DFT results

formula, case, theory, remark, result
low quartz (silica), "tin dopant on a silicon site complexed with a phosphorus dopant on a silicon site (Sn_Si–P_Si), overall spin moment 0 μB when the defect charge is +1, 1 μB when it is 0", DD-r2SCAN, such values missed their lab check, vertical emission energy if radiative (electron capture at charge +1) 1.89 eV; vertical photoionization energy (electron release from charge 0) 6.28 eV; vertical emission energy if radiative (hole capture at charge 0) 4.30 eV; vertical photoionization energy (hole release from charge +1) 8.69 eV
"chlorinated m-HfO2(-111), Cl areal density 9.2 × 10¹⁴ cm⁻²", "reaction Hf* + 4 Cl* + 3 CH3COOH(g) → Hf vacancy + HfCl(CH3COO)3(g) + 3 HCl(g) at a top Hf atom (originally bonded to 4 O and 3 Cl), 1.31 nm^2 surface supercell", HSE06-D3(BJ)//r2SCAN+rVV10, r2SCAN+rVV10 missed its lab check on which materials etch; includes the strain of a crowded layer; may include a rearrangement of the surface, overall reaction energy per atom removed 1.70 eV